DFT results

compound; system; method; remark; Ga 1s binding energy shift without final-state effects, relative to the Ga average in the defect-free film [eV]; initial-state Ga 1s core-level shift (CLS) from the same atom's binding energy in the pristine structure [eV]
amorphous gallium zinc oxide with an atomic Ga:Zn ratio of 5:1; "Ga atom (bonded to 4 O; 3.98 Å from the defect) at interstitial H (charge +1; as a hydroxyl; nearest metals Ga at 2.3 Å, Ga at 2.8 Å, Ga at 2.9 Å, Zn at 2.9 Å and Ga at 3.1 Å)"; r2SCAN; "not checked against measurements; a learned potential made the glass; without the cell's charged background, about 0.2 eV higher per unit of positive charge; with the core hole its sign may differ"; 0.10; 0.14
amorphous Ga2O3; "Ga atom (bonded to 4 O; 3.01 Å from the defect) at an O vacancy holding one H (charge +1; as H on metal; the missing O was bonded to 3 Ga; nearest metals Ga at 1.7 Å, Ga at 2.1 Å, Ga at 2.3 Å, Ga at 3.3 Å and Ga at 3.3 Å)"; r2SCAN; "not checked against measurements; a learned potential made the glass; without the cell's charged background, about 0.2 eV higher per unit of positive charge; with the core hole its sign may differ"; 0.32; -0.10